First-principles data

compound & symmetry & case & functional & remark & result \\
\hline
BaCuGa2 & Cmcm & (010) surface & RPBE & relaxed again to a volume 9% larger than its try's & DFT-RPBE adsorption energy E$_{ads}$ of C 3.48 eV \\
ordered InAs$_{0.875}$P$_{0.125}$ & F$\bar{4}$3m & (110) face & RPBE & relaxed again to a volume 9% larger than its try's & DFT-RPBE adsorption energy E$_{ads}$ of C 4.06 eV \\
In3GaSb4 & I-42m & (102) surface & RPBE & relaxed again to a volume 9% larger than its try's & DFT-RPBE adsorption energy E$_{ads}$ of C 4.57 eV \\
Sc5ZrCo4 & P4/mmm & (001) surface, slab: large & RPBE & - & DFT-RPBE adsorption energy E$_{ads}$ of C 0.51 eV; DFT-RPBE adsorption energy E$_{ads}$ of O -2.84 eV; ΔE_C* − ΔE_O* (RPBE) 3.349 eV \\
CaIrIn$_5$ & P4/mmm & - & RPBE & - & DFT-RPBE adsorption energy E$_{ads}$ of C 3.304 eV; E$_{ads}$ of CH$_3$ (RPBE) 1.01 eV; relative adsorption energy E$_{ad}$(C) − E$_{ad}$(CH$_3$) at the RPBE level 2.29 eV \\
B20 CoSi & P2$_1$3 & - & RPBE & +2.38 eV on another face & DFT-RPBE adsorption energy E$_{ads}$ of C 3.02 eV \\
TcFeSi & P3m1 & (10$\bar{1}$2) face, slab: large & RPBE & - & DFT-RPBE adsorption energy E$_{ads}$ of C 1.32 eV; DFT-RPBE adsorption energy E$_{ads}$ of O -0.75 eV; ΔE_C* − ΔE_O* (RPBE) 2.072 eV \\
CaTi3N4 & I4/mmm & (100) surface & RPBE & - & DFT-RPBE adsorption energy E$_{ads}$ of C 3.26 eV \\
Cd$_2$Ge$_2$As$_3$P & C2 & - & RPBE & - & DFT-RPBE adsorption energy E$_{ads}$ of C 3.46 eV \\
MgIrIn$_4$ & I4/mcm & - & RPBE & +3.01 eV on another face & DFT-RPBE adsorption energy E$_{ads}$ of C 3.34 eV \\
Nb$_5$Ga$_4$ & P6$_3$/mcm & (10$\bar{1}$0) face & RPBE & - & DFT-RPBE adsorption energy E$_{ads}$ of C 0.94 eV \\
Rb2GeSe3 & C2/m & (11-1) surface & RPBE & relaxed again to a c axis 9% longer than its try's & DFT-RPBE adsorption energy E$_{ads}$ of C 4.58 eV \\
SmNiSi$_3$ & Cmmm & (131) face & RPBE & - & DFT-RPBE adsorption energy E$_{ads}$ of C 2.95 eV \\
DyIrIn & P$\bar{6}$2m & (11$\bar{2}$1) face & RPBE & - & DFT-RPBE adsorption energy E$_{ads}$ of C 2.494 eV; E$_{ads}$ of CH$_3$ (RPBE) 0.55 eV; relative adsorption energy E$_{ad}$(C) − E$_{ad}$(CH$_3$) at the RPBE level 1.94 eV \\
Co3Pd4 & C2/m & (112) surface & RPBE & - & DFT-RPBE adsorption energy E$_{ads}$ of C 2.18 eV \\
Y$_2$Ge$_5$ & Pmmn & (112) face & RPBE & - & DFT-RPBE adsorption energy E$_{ads}$ of C 3.20 eV \\
CrCoSi & Pnma & (101) surface, slab: large & RPBE & - & DFT-RPBE adsorption energy E$_{ads}$ of C 1.56 eV; DFT-RPBE adsorption energy E$_{ads}$ of O -1.01 eV; ΔE_C* − ΔE_O* (RPBE) 2.564 eV \\
Sc$_4$Ge$_3$ & I$\bar{4}$3d & (100) face & RPBE & - & DFT-RPBE adsorption energy E$_{ads}$ of C 1.71 eV \\
FeCo$_6$ & R$\bar{3}$ & (0001) face, slab: large & RPBE & - & DFT-RPBE adsorption energy E$_{ads}$ of C 2.12 eV; DFT-RPBE adsorption energy E$_{ads}$ of O -0.11 eV; ΔE_C* − ΔE_O* (RPBE) 2.23 eV \\
chalcopyrite MgSnAs$_2$ & - & (110) face & RPBE & - & DFT-RPBE adsorption energy E$_{ads}$ of C 3.78 eV \\
Mn$_5$Al & P2/m & (001) face, slab: large & RPBE & relaxed again to a volume 11% smaller than its try's & DFT-RPBE adsorption energy E$_{ads}$ of C 1.66 eV; DFT-RPBE adsorption energy E$_{ads}$ of O -1.17 eV; ΔE_C* − ΔE_O* (RPBE) 2.82 eV \\
Hf$_3$Ni$_3$Sb$_4$ & I$\bar{4}$3d & (110) face & RPBE & relaxed again to a volume 10% larger than its try's & DFT-RPBE adsorption energy E$_{ads}$ of C 2.13 eV \\
MoSi2-type Ti2Pd & I4/mmm & (001) surface & RPBE & - & DFT-RPBE adsorption energy E$_{ads}$ of C 0.212 eV; E$_{ads}$ of CH$_3$ (RPBE) 0.65 eV; relative adsorption energy E$_{ad}$(C) − E$_{ad}$(CH$_3$) at the RPBE level -0.44 eV \\
AgZn$_2$Al & R$\bar{3}$m & (10$\bar{1}$4) face & RPBE & relaxed again to a volume 8% larger than its try's & DFT-RPBE adsorption energy E$_{ads}$ of C 2.87 eV \\
Mn$_3$Co$_3$Ga$_2$ & R3m & (11$\bar{2}$0) face, slab: large & RPBE & - & DFT-RPBE adsorption energy E$_{ads}$ of C 1.182 eV; E$_{ads}$ of CH$_3$ (RPBE) 0.47 eV; relative adsorption energy E$_{ad}$(C) − E$_{ad}$(CH$_3$) at the RPBE level 0.72 eV \\
Co$_4$Ga$_3$Ge & Im$\bar{3}$m & (110) face, slab: large & RPBE & - & DFT-RPBE adsorption energy E$_{ads}$ of C 2.424 eV; E$_{ads}$ of CH$_3$ (RPBE) 1.10 eV; relative adsorption energy E$_{ad}$(C) − E$_{ad}$(CH$_3$) at the RPBE level 1.33 eV \\
Mn$_5$Ga & Cmmm & (131) face, slab: large & RPBE & relaxed again to a c axis 7% shorter than its try's & DFT-RPBE adsorption energy E$_{ads}$ of C 1.65 eV; DFT-RPBE adsorption energy E$_{ads}$ of O -1.14 eV; ΔE_C* − ΔE_O* (RPBE) 2.79 eV \\
CuPt-ordered GaAlAs2 & R3m & (11-20) surface & RPBE & - & DFT-RPBE adsorption energy E$_{ads}$ of C 3.78 eV \\
rock-salt ZrN & Fm-3m & (100) surface & RPBE & - & DFT-RPBE adsorption energy E$_{ads}$ of C 2.72 eV \\
Mn$_4$C & Pm$\bar{3}$m & (100) face & RPBE & relaxed again to a volume 11% smaller than its try's & DFT-RPBE adsorption energy E$_{ads}$ of C 0.87 eV \\
ZrFe$_3$Ge$_2$ & Pmmn & (011) face, slab: large & RPBE & - & DFT-RPBE adsorption energy E$_{ads}$ of C 0.57 eV; DFT-RPBE adsorption energy E$_{ads}$ of O -2.96 eV; ΔE_C* − ΔE_O* (RPBE) 3.54 eV \\
Lu$_5$Pd$_4$Si$_6$ & C2/m & (001) face, slab: large & RPBE & - & DFT-RPBE adsorption energy E$_{ads}$ of C 2.57 eV \\